## copper difluoride (CuF2) (P42/mnm)
HSE06 results
calculated energy gap: 0.0 eV

## HfTaC2 (hafnium tantalum carbide) (R-3m)
PBE results
electronic density of states near the Fermi level (within about 0.2 eV): 0.276 states/eV per atom
avg. Fermi velocity v_F: 7.530 10⁵ m/s